First-principles data

We ran SevenNet-l3i5+D3(BJ) (machine-learned potential) on BaPbTiSnO6 (P42/mmc) and found that its formation energy is -2.3 eV per atom. We ran MACE-MPA-0 (machine-learned potential) on TiZrSrBaO₆ (P4/nmm) and found that its formation energy is -3.3 eV per atom. When Fe₅B₂Ge (I4/mcm) is calculated with PBE, the formation energy is -0.2 eV per atom. When Co₂SrBaF₈ (P2₁/m) is calculated with PBE+U, the formation energy is -3.3 eV per atom.